rhombohedral Ba4CoRe2O12 [R-3m, no. 166]; r²SCAN; density ρ: 7.46 g/cc; E_compound − E_competing phases: -51 meV/atom; E_coh: 5.74 eV/atom
monoclinic NaAsS2 [P21/c, no. 14]; r²SCAN+rVV10; net spin moment: 0.00 μ_B/atom
tetragonal Na2NiFeO4 [I-4, no. 82]; r²SCAN+U; maximum magnetic moment on an individual atom: 3.67 μ_B; net magnetization: 0.22 T; energetic preference for ferromagnetism over the lowest-lying alternative ordering: -249 meV per magnetic atom
monoclinic Ni4PdPt [C2/m, no. 12]; r²SCAN; density ρ: 12.14 g/cc; E_compound − E_competing phases: 41 meV/atom; E_coh: 4.76 eV/atom; density of states at the Fermi energy: 1.19 per eV per atom
orthorhombic BaCuScTe3 [Cmcm, no. 63]; PBE; formation energy: -1.16 eV/atom
orthorhombic Ca4SeS3 [Cmmm, no. 65]; r²SCAN+rVV10; formation energy: -2.44 eV/atom
Mg2MnH6 [I4/mmm]; r²SCAN; density ρ: 2.68 g/cc; E_compound − E_competing phases: 34 meV/atom; E_coh: 2.50 eV/atom; density of states at the Fermi energy: 0.23 per eV per atom
trigonal Li2SnN2 [P-3m1, no. 164]; PBE; density ρ: 5.18 g/cc; E_compound − E_competing phases: -4 meV/atom; E_coh: 3.63 eV/atom
MgAg2In [Fm-3m]; PBE; density ρ: 7.60 g/cc; E_coh: 2.38 eV/atom; density of states at the Fermi energy: 0.21 per eV per atom
Li3NiH6 [R-3m]; r²SCAN; calculated band-gap energy: 0.00 eV
trigonal BaHg2As2 [P-3m1, no. 164]; PBE; net spin moment: 0.00 μ_B/atom
monoclinic Ba2CrO4 [C2/m, no. 12]; r²SCAN+U (remark: the magnetic order is undecided); maximum magnetic moment on an individual atom: 1.50 μ_B; net magnetization: 0.00 T; energetic preference for ferromagnetism over the lowest-lying alternative ordering: 0.0 meV per magnetic atom
cubic Ba3Nb4O12 [Im-3m, no. 229]; r²SCAN; atomic volume: 14.0 A^3/atom
Cs2Hg3Ge2Te8 [C2]; r²SCAN+rVV10; net spin moment: 0.00 μ_B/atom
hexagonal ThPtGe [P63mc, no. 186], compare: mixture; PBEsol; volume V from the PBE functional revised for solids (PBEsol): 21.17 A^3/atom; PBEsol formation enthalpy ΔH_f at 0 K: -1.109 eV/atom
NaSb2 [C2/m]; HSE06; net spin moment: 0.00 μ_B/atom